Relaxed structures from a DFT study of interstitial In near the interface of amorphous HfO2 on amorphous In3GaZn2O8

They can include metastable forms and reference structures, such as a clean host or a free molecule. Learned potentials proposed many of the starting structures, and made any amorphous part.

A periodic cell (Ga10Hf40In31O160Zn20, charge +1), relaxed in r2SCAN:
261
Lattice="11 0 0 0 11 0 0 0 26.6804" pbc="T T T"
O 4.348 5.737 0.336
In 1.719 9.248 0.27
O 5.055 0.022 0.512
Ga 0.829 4.094 0.744
O 3.471 8.26 0.718
O 10.486 5.392 0.905
In 9.611 1.849 0.958
Zn 5.037 1.891 1.077
O 0.403 7.78 1.129
O 6.99 5.311 1.419
Zn 6.892 7.393 1.419
O 7.391 9.658 1.47
O 8.841 7.348 1.576
In 9.581 9.4 1.785
O 0.562 2.627 1.916
In 4.846 9.514 1.949
O 0.662 10.221 1.88
In 1.847 0.961 1.971
O 1.929 5.072 1.968
In 3.636 6.516 2.109
Zn 7.186 0.443 2.231
In 8.864 5.265 2.33
O 3.535 2.171 2.391
Zn 5.9 4.14 2.447
Ga 0.714 6.457 2.416
O 9.193 0.414 2.472
O 6.391 2.293 2.499
O 5.368 7.618 2.745
O 9.11 3.2 2.752
O 3.095 10.414 2.903
Zn 3.001 3.805 3.276
O 2.091 7.352 3.304
O 4.572 5.029 3.464
O 5.755 10.731 3.511
O 10.478 5.922 3.661
In 1.489 9.263 3.67
Zn 4.214 0.873 3.79
O 10.226 9.093 3.877
Zn 7.705 2.456 3.96
In 10.955 3.384 3.977
O 0.619 1.261 4.231
O 7.851 5.637 4.221
In 9.871 0.124 4.504
In 5.741 6.602 4.643
In 9.201 7.379 4.646
O 1.812 3.968 4.75
O 7.947 0.721 4.943
O 7.256 8.119 4.861
In 6.606 9.968 5.288
O 3.413 1.356 5.424
O 9.733 3.678 5.615
O 3.794 6.943 5.618
O 6.995 3.132 5.667
O 1.801 9.39 5.728
Ga 8.044 4.678 5.845
In 1.464 1.067 6.167
In 2.556 5.298 6.162
O 4.708 9.737 6.288
O 6.287 5.556 6.356
Ga 3.312 8.504 6.447
O 10.564 0.024 6.516
O 9.875 7.912 6.532
Ga 4.206 0.444 6.815
Zn 5.444 3.647 6.83
Zn 0.259 9.173 6.942
In 7.561 1.466 6.955
O 7.389 10.388 7.19
O 5.487 1.61 7.363
O 0.95 5.545 7.417
O 3.774 4.284 7.455
O 8.773 5.32 7.46
In 10.529 3.984 7.625
O 0.758 2.232 7.821
O 2.702 0.295 7.852
Ga 9.139 7.05 7.933
O 9.028 2.359 8.059
Zn 6.328 6.123 8.154
O 2.802 8.109 8.171
In 10.23 0.595 8.574
O 7.537 7.597 8.739
O 6.278 4.141 8.799
O 0.395 9.729 8.835
Zn 1.46 6.719 8.909
Zn 2.137 1.973 9.096
In 6.96 9.722 9.065
O 10.424 7.058 9.297
Zn 5.312 1.369 9.354
In 4.271 4.516 9.516
In 2.56 9.767 9.462
O 7.187 1.271 9.634
In 7.974 3.383 9.719
O 8.964 10.075 9.734
O 4.91 10.441 9.704
O 3.857 2.479 9.802
O 9.998 4.257 9.786
O 5.24 6.557 9.782
O 2.597 5.64 10.157
Ga 10.367 8.83 10.197
O 1.927 0.419 10.52
O 10.183 1.245 10.536
O 1.607 8.024 10.649
Ga 9.792 5.91 10.768
In 6.998 7.133 10.951
In 3.703 7.287 11.008
O 1.541 3 11.131
O 7.973 5.313 11.151
O 6.737 9.193 11.173
In 8.277 0.578 11.315
O 9.145 7.655 11.322
In 10.501 3.053 11.596
Ga 5.228 10.146 11.644
O 3.573 9.271 11.735
Zn 0.45 0.339 11.785
In 3.024 1.618 11.761
O 8.348 2.762 11.798
O 4.227 4.457 11.908
In 2.059 4.787 12.043
O 10.876 9.54 11.971
O 10.871 5.239 12.17
O 6.276 0.77 12.305
O 5.458 7.019 12.522
In 5.222 2.589 12.73
In 1.501 8.375 12.753
Zn 8.075 4.367 12.893
O 10.783 1.557 13.147
In 9.267 8.696 13.133
O 2.717 6.565 13.18
O 8.444 10.65 13.232
Ga 4.875 5.474 13.281
O 2.34 0.714 13.578
O 6.283 4.169 13.664
O 5.26 9.928 13.704
O 10.864 7.464 13.846
O 1.29 3.901 13.926
O 7.793 7.727 14.145
Zn 5.955 8.133 14.051
Hf 6.622 0.277 14.371
O 9.21 4.61 14.407
Hf 0.044 5.551 14.373
Zn 3.421 10.326 14.372
Zn 9.797 0.603 14.624
Hf 1.16 1.993 14.701
O 2.257 8.743 14.729
O 5.353 1.904 14.936
O 4.382 5.358 15.052
Hf 3.158 7.038 15.447
O 0.447 10.918 15.468
O 8.206 0.29 15.606
Zn 8.379 6.752 15.629
O 10.437 2.412 15.66
O 4.941 8.023 15.703
Hf 5.883 3.942 15.779
O 1.541 5.879 15.851
O 2.514 2.384 16.184
O 10.061 5.945 16.247
O 5.865 10.772 16.241
O 7.515 2.775 16.339
O 3.134 10.739 16.318
Hf 9.283 3.856 16.429
O 7.006 5.457 16.363
Hf 1.378 9.744 16.714
Hf 4.379 1.213 16.841
O 7.681 7.935 17.103
O 4.74 3.364 17.271
O 2.535 7.817 17.328
Hf 5.852 8.936 17.27
Hf 7.843 0.932 17.445
O 10.828 8.281 17.407
O 0.156 4.105 17.589
Hf 0.674 6.402 17.672
O 9.521 10.689 17.784
Hf 2.025 3.306 17.89
O 8.656 4.661 18.203
O 5.961 1.275 18.343
O 9.28 2.11 18.278
Hf 7.122 6.029 18.366
Hf 9.086 8.807 18.397
O 5.336 7.384 18.455
O 1.328 10.67 18.516
O 3.396 1.88 18.646
O 4.517 9.9 18.561
O 7.254 10.03 18.569
O 2.216 5.151 18.721
O 0.93 2.144 19.133
Hf 10.533 0.573 19.297
O 5.983 4.808 19.29
Hf 3.631 8.152 19.418
Hf 5.266 2.996 19.463
Hf 10.082 3.697 19.455
O 10.712 5.876 19.505
O 8.366 7.183 19.528
O 1.53 7.72 19.773
Hf 2.54 0.68 20.103
O 10.043 9.461 20.064
Hf 5.921 10.699 20.081
O 6.859 2.457 20.507
O 4.541 1.054 20.735
O 9.859 1.958 20.735
O 8.723 4.515 20.72
Hf 1.562 5.776 20.656
O 3.658 6.559 20.662
O 2.755 9.716 20.764
O 5.118 9.034 20.945
O 0.678 0.187 21.041
O 4.319 3.698 21.147
O 0.504 4.007 21.054
Hf 9.324 6.348 21.176
Hf 0.74 9.073 21.231
O 7.369 10.682 21.405
O 2.324 1.946 21.716
O 0.133 6.978 21.899
Hf 7.52 3.495 22.014
Hf 0.348 2.155 22.115
O 8.062 7.617 22.11
Hf 4.419 5.498 22.243
O 6.432 5.211 22.382
O 2.28 5.639 22.548
Hf 3.928 9.143 22.627
Hf 4.168 2.162 22.669
Hf 8.241 9.533 22.677
O 1.991 8.56 22.849
O 10.254 9.4 22.825
O 4.206 0.048 23.121
O 8.867 5.356 23.081
O 6.209 2.37 23.252
O 8.917 2.616 23.294
O 4.824 7.368 23.29
O 4.047 4.054 23.634
O 0.618 0.683 23.741
O 0.458 3.267 23.83
Hf 7.266 6.596 23.813
Hf 1.359 6.863 23.842
O 7.285 8.658 24.263
O 8.629 10.926 24.262
O 3.222 1.849 24.569
Hf 9.734 4.209 24.561
Hf 7.533 1.707 24.689
Hf 10.519 10.257 24.714
O 6.138 0.194 24.921
O 10.938 5.91 24.916
O 3.765 9.204 24.862
O 5.763 5.787 24.999
O 2.811 6.294 25.059
O 0.59 8.504 25.249
Hf 4.13 0.129 25.27
Hf 1.182 1.899 25.289
O 8.055 3.508 25.506
O 8.412 6.265 25.487
Hf 3.861 4.31 25.606
Hf 4.492 7.375 25.599
Hf 7.281 9.892 26.072
O 10.839 0.582 26.217
O 10.605 3.127 26.202
O 9.289 9.156 26.221
O 5.303 3.14 26.338
O 2.175 3.506 26.304
Zn 6.759 4.678 26.304
Hf 10.031 7.117 26.362
O 2.376 0.309 26.502
O 6.047 8.287 26.544
O 7.922 0.964 26.65

A periodic cell (Ga10Hf40In31O160Zn20, charge +2, net moment 1 μB), relaxed in r2SCAN:
261
Lattice="11 0 0 0 11 0 0 0 26.6804" pbc="T T T"
O 7.915 0.975 0.013
O 4.331 5.752 0.348
In 1.722 9.273 0.303
O 5.078 0.002 0.535
Ga 0.827 4.104 0.765
O 3.468 8.268 0.75
O 10.48 5.394 0.891
In 9.623 1.847 0.981
Zn 5.041 1.883 1.077
O 0.415 7.778 1.145
O 6.969 5.329 1.444
Zn 6.905 7.424 1.451
O 7.414 9.64 1.497
O 8.858 7.353 1.613
In 9.618 9.399 1.818
O 0.561 2.638 1.927
O 0.7 10.201 1.94
O 1.926 5.061 2.007
In 4.834 9.512 1.991
In 1.833 0.961 2.07
In 3.648 6.506 2.134
Zn 7.212 0.42 2.256
In 8.862 5.263 2.314
O 3.538 2.17 2.391
Ga 0.73 6.468 2.434
O 9.228 0.406 2.489
O 6.369 2.265 2.522
Zn 5.909 4.122 2.466
O 9.104 3.2 2.737
O 5.371 7.616 2.775
O 3.12 10.418 2.976
Zn 3 3.791 3.295
O 2.115 7.325 3.344
O 4.57 5.012 3.483
O 5.786 10.71 3.533
O 10.506 5.87 3.665
Zn 4.288 0.91 3.779
In 1.556 9.239 3.767
Zn 7.737 2.407 3.93
O 10.279 9.074 3.909
In 10.946 3.422 3.954
O 0.674 1.278 4.215
O 7.88 5.618 4.214
In 9.945 0.114 4.522
In 5.764 6.571 4.648
In 9.23 7.36 4.643
O 1.823 3.853 4.812
O 8.003 0.68 4.917
O 7.276 8.071 4.901
In 6.636 9.93 5.291
O 3.508 1.382 5.424
O 7.022 3.074 5.624
O 9.755 3.657 5.63
O 3.858 6.877 5.726
Ga 8.056 4.635 5.818
O 1.877 9.191 5.833
In 2.577 5.258 6.148
In 1.535 1.323 6.155
O 6.288 5.456 6.319
O 4.747 9.693 6.35
O 10.71 0.063 6.511
O 9.893 7.933 6.524
Ga 3.397 8.418 6.588
Zn 5.443 3.546 6.737
Ga 4.234 0.415 6.814
In 7.602 1.43 6.905
Zn 0.291 9.184 6.944
O 7.498 10.356 7.155
O 5.543 1.547 7.392
O 3.758 4.128 7.387
O 8.757 5.314 7.446
O 0.992 5.528 7.428
In 10.527 4.001 7.633
O 2.7 0.401 7.818
O 0.786 2.301 7.884
Ga 9.108 7.072 7.891
O 9.052 2.299 8.052
Zn 6.44 6.018 8.105
O 2.953 8.048 8.402
In 10.312 0.573 8.549
O 6.327 4.028 8.734
O 7.517 7.582 8.716
Zn 1.394 6.642 8.945
O 0.516 9.718 8.863
In 6.995 9.689 9
Zn 2.088 2.05 9.248
O 10.37 7.002 9.236
Zn 5.312 1.274 9.379
In 4.319 4.435 9.38
In 2.622 9.937 9.378
O 4.875 10.319 9.502
O 7.203 1.175 9.707
In 8.027 3.326 9.657
O 5.321 6.389 9.699
O 9.069 9.999 9.679
O 10.015 4.206 9.814
O 3.902 2.466 9.871
O 2.701 5.548 10.175
Ga 10.526 8.746 10.236
O 10.259 1.263 10.532
O 2.091 0.49 10.638
In 3.708 7.348 10.56
Ga 9.818 5.916 10.734
O 1.292 7.752 10.714
In 6.985 7.138 10.943
O 7.999 5.329 11.088
O 6.662 9.208 11.098
In 8.44 0.432 11.186
O 1.544 2.997 11.161
O 9.17 7.664 11.322
O 3.426 9.163 11.506
Ga 5.069 10.094 11.488
In 10.496 3.042 11.671
Zn 0.579 0.364 11.806
O 8.196 2.737 11.816
O 5.21 0.951 11.866
In 3.228 1.828 11.851
In 2.025 4.795 12.044
O 10.905 9.594 12.034
In 6.09 2.838 12.246
O 4.143 3.947 12.237
O 10.839 5.205 12.185
O 5.28 6.957 12.373
In 1.518 8.258 12.726
Zn 8.215 4.702 12.899
In 9.279 8.73 13.121
O 8.212 10.675 13.082
O 10.774 1.51 13.175
Ga 4.693 5.441 13.264
O 2.682 6.395 13.309
O 6.394 4.554 13.536
O 5.221 9.929 13.54
O 2.616 0.99 13.645
O 10.843 7.456 13.864
Zn 5.868 8.088 13.884
O 1.268 3.879 13.969
O 7.746 7.742 14.041
O 6.091 2.092 14.231
Hf 6.609 0.225 14.319
Zn 3.411 10.336 14.331
O 9.286 4.589 14.418
Hf 0.09 5.563 14.431
O 2.319 8.695 14.628
Zn 9.77 0.696 14.741
Hf 1.165 2.002 14.749
O 4.441 5.369 15.113
O 0.467 10.909 15.394
Hf 6.006 3.834 15.524
Zn 8.366 6.79 15.545
Hf 3.179 7.01 15.469
O 8.183 0.136 15.589
O 4.955 8.076 15.623
O 10.386 2.419 15.69
O 1.546 5.862 15.927
O 5.792 10.935 16.205
O 7.167 5.353 16.259
O 10.045 5.981 16.269
O 3.097 10.621 16.251
O 2.275 2.216 16.415
O 7.562 2.722 16.37
Hf 9.243 3.9 16.462
O 4.764 2.825 16.599
Hf 1.324 9.753 16.734
Hf 4.211 1.017 17.144
O 7.614 7.91 17.055
Hf 5.806 8.972 17.212
O 2.496 7.865 17.324
Hf 7.807 0.934 17.422
O 10.78 8.309 17.419
O 0.051 4.107 17.664
Hf 0.639 6.443 17.705
O 9.49 10.693 17.796
Hf 1.883 3.317 17.993
Hf 7.069 6.004 18.224
O 8.578 4.648 18.263
O 9.231 2.078 18.36
O 5.274 7.48 18.416
Hf 9.018 8.805 18.396
O 5.991 1.278 18.488
O 7.197 10.002 18.527
O 4.444 10.051 18.503
O 1.318 10.723 18.508
O 2.148 5.195 18.747
O 3.422 2.073 18.803
O 5.731 4.704 18.761
O 0.895 2.128 19.236
Hf 10.475 0.57 19.343
Hf 3.582 8.198 19.434
Hf 9.982 3.695 19.524
O 10.652 5.926 19.526
O 8.263 7.173 19.493
Hf 5.301 2.995 19.58
O 1.494 7.757 19.779
O 10 9.455 20.066
Hf 5.908 10.701 20.094
Hf 2.507 0.734 20.183
O 6.892 2.635 20.61
Hf 1.504 5.809 20.676
O 3.629 6.6 20.666
O 4.547 1.058 20.801
O 9.82 1.964 20.799
O 8.674 4.573 20.769
O 2.72 9.754 20.776
O 5.06 9.049 20.91
O 0.652 0.2 21.077
O 0.458 4.032 21.069
O 4.351 3.756 21.198
Hf 9.267 6.412 21.155
Hf 0.703 9.091 21.257
O 7.371 10.715 21.386
O 2.312 1.983 21.774
O 0.087 7.015 21.911
O 8.042 7.673 22.13
Hf 0.317 2.187 22.166
Hf 7.526 3.613 22.167
Hf 4.367 5.561 22.294
O 6.388 5.308 22.386
O 2.24 5.674 22.558
Hf 3.898 9.175 22.646
Hf 4.175 2.194 22.724
Hf 8.228 9.588 22.702
O 10.234 9.434 22.845
O 1.968 8.591 22.861
O 8.805 5.36 23.122
O 4.197 0.069 23.157
O 6.205 2.43 23.321
O 4.801 7.422 23.305
O 8.937 2.643 23.363
O 4.014 4.089 23.658
O 0.607 0.71 23.773
Hf 7.243 6.655 23.847
O 0.469 3.3 23.863
Hf 1.338 6.898 23.871
O 7.268 8.71 24.28
O 8.625 10.964 24.29
O 3.236 1.874 24.609
Hf 9.743 4.227 24.609
Hf 10.509 10.276 24.747
Hf 7.529 1.732 24.753
O 6.134 0.223 24.949
O 10.913 5.944 24.921
O 3.734 9.222 24.887
O 5.741 5.815 25.007
O 2.797 6.318 25.065
Hf 4.125 0.139 25.306
Hf 1.19 1.904 25.329
O 0.586 8.526 25.273
O 8.386 6.323 25.519
O 8.053 3.545 25.554
Hf 3.858 4.319 25.634
Hf 4.47 7.4 25.634
Hf 7.268 9.908 26.109
O 10.603 3.118 26.217
O 9.283 9.175 26.242
O 10.851 0.576 26.256
O 2.167 3.531 26.319
Zn 6.747 4.723 26.323
O 5.307 3.154 26.357
Hf 10.024 7.142 26.383
O 2.385 0.33 26.537
O 6.046 8.291 26.558

A periodic cell (Ga10Hf40In31O160Zn20, charge +3), relaxed in r2SCAN:
261
Lattice="11 0 0 0 11 0 0 0 26.6804" pbc="T T T"
O 7.917 0.968 0.008
O 4.339 5.744 0.34
In 1.725 9.264 0.293
O 5.086 10.997 0.526
O 3.469 8.258 0.742
Ga 0.832 4.094 0.759
O 10.491 5.39 0.895
In 9.63 1.836 0.971
Zn 5.043 1.876 1.064
O 0.417 7.774 1.142
O 6.976 5.322 1.438
Zn 6.909 7.415 1.449
O 7.422 9.63 1.494
O 8.862 7.342 1.615
In 9.621 9.39 1.81
O 0.571 2.627 1.926
O 0.702 10.194 1.938
In 1.844 0.949 2.036
O 1.932 5.049 2.003
In 4.838 9.498 1.97
In 3.651 6.498 2.124
Zn 7.213 0.418 2.225
In 8.867 5.25 2.308
O 3.543 2.16 2.383
Zn 5.908 4.111 2.442
Ga 0.731 6.455 2.425
O 9.233 0.399 2.48
O 6.371 2.257 2.514
O 9.113 3.188 2.74
O 5.373 7.605 2.778
O 3.121 10.406 2.961
Zn 3 3.782 3.279
O 2.118 7.31 3.339
O 4.576 4.997 3.477
O 5.783 10.703 3.515
O 10.51 5.86 3.662
Zn 4.279 0.895 3.766
In 1.561 9.226 3.751
Zn 7.738 2.385 3.916
In 10.954 3.408 3.947
O 10.28 9.063 3.91
O 0.667 1.274 4.228
O 7.887 5.593 4.217
In 9.947 0.102 4.51
In 5.768 6.536 4.64
In 9.234 7.344 4.634
O 1.831 3.843 4.806
O 8.002 0.652 4.896
O 7.275 8.034 4.906
In 6.623 9.896 5.25
O 3.494 1.363 5.413
O 7.043 3.039 5.626
O 9.775 3.649 5.632
O 3.864 6.849 5.732
Ga 8.07 4.603 5.811
O 1.877 9.172 5.821
In 2.582 5.234 6.145
In 1.528 1.301 6.163
O 6.287 5.405 6.313
O 4.744 9.669 6.338
O 10.703 0.041 6.513
O 9.909 7.888 6.524
Ga 3.394 8.396 6.579
Zn 5.439 3.505 6.697
Ga 4.222 0.389 6.794
In 7.604 1.371 6.886
Zn 0.29 9.163 6.929
O 7.501 10.297 7.105
O 5.541 1.522 7.355
O 3.775 4.104 7.378
O 1.003 5.486 7.44
O 8.747 5.277 7.457
In 10.527 3.975 7.636
O 2.699 0.378 7.813
O 0.787 2.279 7.902
Ga 9.119 7.036 7.892
O 9.062 2.256 8.019
Zn 6.441 5.978 8.086
O 2.953 8.028 8.394
In 10.321 0.541 8.556
O 7.516 7.555 8.696
O 6.331 3.982 8.797
Zn 1.396 6.626 8.938
O 0.53 9.692 8.853
In 6.997 9.699 8.969
O 10.37 6.95 9.249
Zn 5.317 1.267 9.341
Zn 2.063 2.022 9.289
In 4.312 4.409 9.371
In 2.632 9.916 9.378
O 4.859 10.323 9.508
O 7.21 1.007 9.574
In 8.036 3.221 9.62
O 5.301 6.369 9.659
O 9.089 9.958 9.656
O 9.951 4.173 9.839
O 3.906 2.436 9.866
O 2.701 5.517 10.164
Ga 10.537 8.718 10.221
O 10.244 1.25 10.535
In 3.705 7.319 10.576
O 2.122 0.467 10.658
O 1.317 7.742 10.696
Ga 9.773 5.876 10.759
In 6.97 7.124 10.859
O 6.665 9.188 11.06
In 8.415 0.372 11.162
O 1.514 2.941 11.191
O 7.974 5.337 11.247
O 9.173 7.659 11.298
O 3.452 9.149 11.501
Ga 5.09 10.102 11.474
O 8.126 2.555 11.692
In 10.414 3.037 11.726
Zn 0.58 0.374 11.794
O 5.327 0.971 11.915
In 3.292 1.819 11.85
In 2.003 4.753 12.012
O 10.917 9.586 12.014
O 4.21 3.92 12.192
O 10.848 5.188 12.172
In 6.185 2.925 12.341
O 5.289 6.93 12.343
In 1.526 8.25 12.701
In 9.281 8.708 13.092
O 8.177 10.585 13.068
O 10.756 1.497 13.183
Zn 8.043 5.457 13.205
O 2.72 6.352 13.237
Ga 4.629 5.443 13.264
O 5.25 9.899 13.521
O 2.649 0.982 13.631
O 6.365 4.606 13.595
O 10.842 7.445 13.835
O 7.784 7.447 13.908
Zn 5.89 8.05 13.852
O 1.283 3.867 13.961
Hf 6.573 0.266 14.286
O 6.005 2.137 14.293
Zn 3.428 10.32 14.325
O 9.286 4.579 14.378
Hf 0.092 5.543 14.409
O 2.353 8.671 14.574
Hf 1.185 1.985 14.735
Zn 9.781 0.701 14.775
O 4.396 5.365 15.125
O 0.483 10.909 15.383
Hf 3.187 7.031 15.485
O 8.155 0.178 15.551
Hf 5.966 3.869 15.59
Zn 8.403 6.848 15.639
O 4.996 8.075 15.594
O 10.415 2.429 15.688
O 1.545 5.886 15.898
O 10.055 5.991 16.25
O 3.096 10.609 16.24
O 5.766 10.961 16.165
O 7.132 5.402 16.265
O 2.321 2.208 16.387
O 7.558 2.75 16.364
Hf 9.249 3.909 16.433
O 4.776 2.914 16.782
Hf 1.319 9.768 16.758
O 7.629 7.977 17.022
Hf 4.199 1.024 17.146
Hf 5.799 9.006 17.2
O 2.504 7.886 17.306
Hf 7.804 0.96 17.411
O 10.781 8.316 17.409
O 0.066 4.128 17.632
Hf 0.641 6.444 17.694
O 9.495 10.721 17.77
Hf 1.893 3.322 17.968
O 8.595 4.678 18.225
Hf 7.08 6.03 18.243
O 9.222 2.102 18.345
O 5.28 7.513 18.396
Hf 9.028 8.84 18.397
O 5.993 1.277 18.475
O 7.197 10.023 18.512
O 4.442 10.088 18.484
O 1.315 10.744 18.505
O 2.155 5.195 18.728
O 3.397 2.056 18.808
O 5.763 4.768 18.853
O 0.878 2.157 19.213
Hf 10.467 0.598 19.339
Hf 3.592 8.214 19.441
Hf 5.289 3.011 19.54
Hf 9.992 3.717 19.502
O 10.658 5.931 19.509
O 8.281 7.202 19.479
O 1.5 7.767 19.764
O 10.007 9.489 20.054
Hf 5.913 10.726 20.093
Hf 2.502 0.745 20.197
O 6.869 2.618 20.585
O 3.635 6.608 20.65
O 8.655 4.585 20.729
Hf 1.512 5.817 20.666
O 4.541 1.065 20.797
O 9.809 1.989 20.785
O 2.715 9.764 20.774
O 5.056 9.063 20.89
O 0.641 0.219 21.071
O 0.448 4.05 21.065
O 4.343 3.753 21.175
Hf 9.274 6.41 21.152
Hf 0.704 9.101 21.253
O 7.373 10.712 21.386
O 2.303 1.997 21.779
O 0.096 7.021 21.894
Hf 7.535 3.594 22.133
O 8.042 7.668 22.118
Hf 0.303 2.201 22.166
Hf 4.379 5.553 22.272
O 6.398 5.288 22.383
O 2.251 5.679 22.543
Hf 3.901 9.174 22.643
Hf 4.179 2.199 22.712
Hf 8.226 9.581 22.702
O 10.234 9.431 22.835
O 1.97 8.594 22.854
O 4.197 0.069 23.148
O 8.825 5.356 23.096
O 6.214 2.423 23.303
O 8.947 2.641 23.348
O 4.807 7.417 23.287
O 4.026 4.091 23.645
O 0.602 0.714 23.764
Hf 7.254 6.639 23.834
O 0.473 3.307 23.862
Hf 1.348 6.895 23.864
O 7.274 8.693 24.28
O 8.628 10.956 24.288
O 3.241 1.877 24.603
Hf 9.74 4.232 24.604
Hf 7.533 1.728 24.74
Hf 10.514 10.273 24.74
O 6.139 0.216 24.939
O 10.925 5.941 24.917
O 3.746 9.218 24.877
O 5.752 5.817 25.001
O 2.805 6.314 25.058
Hf 4.132 0.138 25.295
Hf 1.193 1.906 25.317
O 0.592 8.523 25.266
O 8.055 3.535 25.544
O 8.405 6.293 25.504
Hf 3.86 4.314 25.622
Hf 4.479 7.394 25.622
Hf 7.272 9.9 26.102
O 10.605 3.115 26.214
O 9.288 9.164 26.237
O 10.86 0.571 26.251
O 2.173 3.524 26.316
Zn 6.752 4.716 26.314
O 5.312 3.153 26.352
Hf 10.032 7.135 26.376
O 2.392 0.323 26.532
O 6.044 8.29 26.566
